Simulation summary

PBEsol+DMFT gives PdCoIr2Si2 (space group P3m1, #156) (ε_biax = -3% in the (0001) plane) a maximum long-time d-shell magnetic moment in the paramagnetic phase of 1.340 Bohr magnetons, a max. instantaneous d moment of 1.731 Bohr magnetons and a quasiparticle mass enhancement factor m*/m_b of 2.790. PBEsol+DMFT predicts that FeBaN3 (space group Pmc21, #26) has a maximum long-time d-shell magnetic moment in the paramagnetic phase of 0.406 Bohr magnetons, a max. instantaneous d moment of 1.783 Bohr magnetons and a quasiparticle mass enhancement factor m*/m_b of 1.556. PBEsol+DMFT gives Pt2NiFe9Mn3 (space group Cm, #8) a maximum long-time d-shell magnetic moment in the paramagnetic phase of 1.692 Bohr magnetons, a max. instantaneous d moment of 2.526 Bohr magnetons and a quasiparticle mass enhancement factor m*/m_b of 3.037. PBEsol+DMFT gives Ir3NiMn4 (space group I4/mmm, #139) a maximum long-time d-shell magnetic moment in the paramagnetic phase of 3.526 Bohr magnetons and a max. instantaneous d moment of 3.701 Bohr magnetons.